Calculated properties

[r2SCAN+rVV10] SnBa₄TeBr₂ (P2/m): absorptive part of the interband relative permittivity at 0.5 eV = 4.2, absorptive part of the interband relative permittivity at 0.75 eV = 4.7, absorptive part of the interband relative permittivity at 1 eV = 5.9, absorptive part of the interband relative permittivity at 1.25 eV = 5.0, absorptive part of the interband relative permittivity at 1.5 eV = 5.3, absorptive part of the interband relative permittivity at 2 eV = 4.3
[r2SCAN] Al₂AuIr₂CrTi₂ (P4̄m2): absorptive part of the interband relative permittivity at 3 eV = 19, absorptive part of the interband relative permittivity at 5 eV = 11
[r2SCAN] intermetallic Ba₂AgAu₃In₄ (P4̄m2): absorptive part of the interband relative permittivity at 0.5 eV = 64, absorptive part of the interband relative permittivity at 0.75 eV = 31, absorptive part of the interband relative permittivity at 1 eV = 28, absorptive part of the interband relative permittivity at 1.25 eV = 27, absorptive part of the interband relative permittivity at 1.5 eV = 26, absorptive part of the interband relative permittivity at 2 eV = 15
[r2SCAN] ErAuPb (F-43m): absorptive part of the interband relative permittivity at 3 eV = 14, absorptive part of the interband relative permittivity at 5 eV = 7.4
[r2SCAN] calcium iridium indium germanide (Ca₃IrIn₃Ge₂) (P6̄2m): absorptive part of the interband relative permittivity at 0.5 eV = 9.5, absorptive part of the interband relative permittivity at 0.75 eV = 9.8, absorptive part of the interband relative permittivity at 1 eV = 21, absorptive part of the interband relative permittivity at 1.25 eV = 21, absorptive part of the interband relative permittivity at 1.5 eV = 22, absorptive part of the interband relative permittivity at 2 eV = 20
[r2SCAN] copper gold oxide (CuAuO₂) (C2/m): absorptive part of the interband relative permittivity at 3 eV = 4.3, absorptive part of the interband relative permittivity at 5 eV = 7.0
[r2SCAN] Mg3AuN (Pm-3m): absorptive part of the interband relative permittivity at 3 eV = 5.6, absorptive part of the interband relative permittivity at 5 eV = 5.7
[r2SCAN] intermetallic Mg₂IrIn₃ (P6₃/mmc): absorptive part of the interband relative permittivity at 3 eV = 15, absorptive part of the interband relative permittivity at 5 eV = 6.7
[r2SCAN] intermetallic SrMgAu₂Al₂ (P3̄m1): absorptive part of the interband relative permittivity at 3 eV = 13, absorptive part of the interband relative permittivity at 5 eV = 3.9
[r2SCAN] intermetallic Ir₅ZnAl₄ (P4/mmm): absorptive part of the interband relative permittivity at 0.5 eV = 43, absorptive part of the interband relative permittivity at 0.75 eV = 21, absorptive part of the interband relative permittivity at 1 eV = 15, absorptive part of the interband relative permittivity at 1.25 eV = 19, absorptive part of the interband relative permittivity at 1.5 eV = 19, absorptive part of the interband relative permittivity at 2 eV = 15
[r2SCAN] La2AuO4 (Cmce): absorptive part of the interband relative permittivity at 0.5 eV = 0.04, absorptive part of the interband relative permittivity at 0.75 eV = 0.05, absorptive part of the interband relative permittivity at 1 eV = 0.04, absorptive part of the interband relative permittivity at 1.25 eV = 0.04, absorptive part of the interband relative permittivity at 1.5 eV = 0.05, absorptive part of the interband relative permittivity at 2 eV = 2.0
[r2SCAN] intermetallic RhIrIn₂ (Fm3̄m): absorptive part of the interband relative permittivity at 3 eV = 13, absorptive part of the interband relative permittivity at 5 eV = 6.8